Calculations on the (11-20) surface of TaPbS2 (P6_3/mmc) (thickness t = 4.9 Å) with LDA yield a vacuum work function of 4.5 eV.

With r2SCAN+SOC, we obtain for CdSiBi2 (I-42d) a computed bandgap of 0.0 eV.

Calculations on PtNiGe2 (P2_1/m) with SevenNet-0 (machine-learned potential) yield an E_form of -0.4 eV atom⁻¹.

With PBEsol, we obtain for Sb3N5 (Cmcm) a V/N of 14 Å³/atom.

Calculations on the (10-10) surface of WMoGe2 (P-3m1) (5.4 Å film) with PBEsol yield a vacuum work function of 4.8 eV.

With PBE, we obtain for the (0 1 0) surface of ordered W0.5Mo0.5GeSi (Amm2) (thickness t = 4.6 Å) a surface energy γ of 1.8 J m⁻².

Calculations on the (0 1 0) surface of Na2LiN3O6 (Imm2) (thickness t = 5.1 Å) with PBE+D4 yield an EA of 2.6 eV.

With LDA, we obtain for ordered Si0.5Sn0.25Ge0.25 (P-4m2) a V/N of 24 Å³/atom.

With PBE, we obtain for Zn2SiGeP4 (I-4) a mass per unit volume of 3.712 g/cm3, an average nearest-neighbor distance ⟨d_NN⟩ of 2.309 Å, an a-axis length of 5.456 Å, a c-axis lattice parameter of 10.68 Å, an average bond length from Ge to its 4 closest atoms of 2.354 Å and an average bond length from Si to its 4 closest atoms of 2.272 Å.

With PBEsol, we obtain for antimony on the tin site (site 2 of 2) in SnO2 (Cmmm) (1-in-8 doping, with +1% equibiaxial strain parallel to (110)) an a-axis length of 6.760 Å, a b-axis lattice constant of 6.801 Å, a c-axis lattice parameter of 3.238 Å, an average distance from the dopant site to its 6 nearest neighbors of 2.049 Å and a ΔV_atom/V_atom of 0.533 %.

Calculations on a two-dimensional crystal of 1T-TiSe2 (P-3m1) (1-layer slab) with LDA (remark: doubtful: it includes the strain energy of another functional's geometry) yield an E_form of -1.1 eV atom⁻¹.

With PBEsol, we obtain for the (001) surface of monoclinic HfO2 (P21/c) (5.3 Å film) (remark: doubtful: it includes the strain energy of another functional's geometry) a surface energy γ of 1.4 J m⁻².

With r²SCAN, we obtain for the (0001) surface of hexagonal La2O3 (P-3m1) (6.0 Å film) an ionization potential of 5.8 eV.

With GFN1-xTB (tight binding), we obtain for InGa5P3As3 (Cm) a bulk modulus B_0 of 65 GPa.

With PBEsol, we obtain for a neutral missing sodium atom in Cs2NaAsO4 (P2_1/m) (32-atom supercell, referenced to the pure elements) a ΔE_f of 4.2 eV.

Calculations on the (1 0 0) surface of tetragonal SrHfO3 (I4/mcm) (thickness t = 8.6 Å) with PBEsol yield an ionization potential of 6.0 eV.

With MACE-MPA-0 (machine-learned potential), we obtain for the (11-20) surface of In4GaAs2Sb3 (R3m) (6.7 Å film) a surface energy γ of 0.4 J m⁻².

With PET-OMAD-S (machine-learned potential), we obtain for CdHgTe2 (P-4m2) a Γ-point frequency of the computational cell's topmost phonon branch of 146.1 cm^-1 and a ΔH_mix relative to HgTe (F-43m) and CdTe (F-43m) of 3.392 meV per atom.

With PBEsol, we obtain for the (001) surface of Ti3Nb2N5 (Immm) (15.2 Å film) a surface energy γ of 2.8 J m⁻².

With PBE, we obtain for antimony on the tin site in AuCuSnBi (P3m1) (1/9 substitution) a D(E) averaged from about 0.4 eV below to about 0.4 eV above E_F of 0.392 states/eV per atom.

Calculations on the (1 1 0) surface of VCo2Si (Fm-3m) (thickness t = 6.0 Å) with PBE yield an average nearest-neighbor distance ⟨d_NN⟩ of 2.378 Å, a height difference between the highest and lowest nuclei in the film of 4.073 Å and a shortest interatomic distance d_min of 2.330 Å.

With PBE, we obtain for NaAgN2O4 (Cm) a bulk modulus B_0 of 14 GPa.

With r²SCAN, we obtain for the (1 1 0) surface of gamma-CuBr (thickness t = 10.1 Å) an EA of 3.8 eV.

With PBE, we obtain for the (10-10) surface of merenskyite (PdTe2) (thickness t = 17.7 Å) a vacuum work function of 4.7 eV.

Calculations on the (110) surface of rock-salt BaTe (Fm-3m) (14.7 Å film) with HSEsol yield an EA of 2.5 eV. In experiments on BaTe (cubic, Fm-3m), the electron affinity is 1.43 eV (298 K).

With r2SCAN+SOC, we obtain for a neutral missing tantalum atom in Ta2O2F3 (C2/c) (supercell size: 28 atoms) (remark: doubtful) a D(E) averaged from about 0.4 eV below to about 0.4 eV above E_F of 0.288 states/eV per atom.

Calculations on the (010) surface of NiVTe4 (P21/m) (7.2 Å film) with PBEsol yield an average nearest-neighbor distance ⟨d_NN⟩ of 2.490 Å, a height difference between the highest and lowest nuclei in the film of 5.815 Å and a shortest interatomic distance d_min of 2.405 Å.

With LDA, we obtain for the (0 0 1) surface of NaCl-type InP (thickness t = 8.3 Å) a D(E) averaged from about 0.2 eV below to about 0.2 eV above E_F of 0.614 states/eV per atom.

With PBE+D3(BJ), we obtain for ordered MgIn0.5Al1.5O4 (Cm) a computed largest spacing between adjacent energy levels near the Fermi level of 2.852 eV and a computed energy gap between occupied and unoccupied states of 2.852 eV.

Calculations on arsenic on the sulfur site (next to 4 Y) in KY2CuS4 (Cmcm) (1/16 substitution) with PET-OMat-S (machine-learned potential) yield a substitution energy of 2.3 eV.

With PBE, we obtain for the (1 1 0) surface of V2CrFe (P4/mmm) (thickness t = 4.0 Å) (remark: doubtful) a vacuum work function of 4.5 eV.

With r²SCAN, we obtain for the (1 1 0) surface of alpha-Sn (H-terminated 4.7 Å slab) an EA of 3.4 eV.